Simulation summary

At the DFT-r2SCAN level, Ta8Ir8Sr3Ba12KO48 (F-43m) shows a G of 93 GPa and a Young's modulus E of 240 GPa.

At the DFT-r2SCAN level, ScSi (scandium monosilicide) (I41/amd) shows a K0 of 106 GPa.

At the r2SCAN+rVV10 level, La2ThSiTe3 (P212121) shows a K0 of 65 GPa.

According to r2SCAN+U, Co6O12H5 (P21/m) has a K0 of 167 GPa.